DFT results

SiH3 adsorbed on Ru/Si-terminated CsCl-type RuSi(110) precovered with 16.5 Ru per nm², slab cell with a surface area of 0.97 nm² by rev-vdW-DF2 (remark: the program warned about an electronic state) => nearest surface Ru distance from adsorbate Si 2.36 Å, nearest surface Ru distance from adsorbate H 1.68 Å, maximum Si–H bond distance in the adsorbate 1.80 Å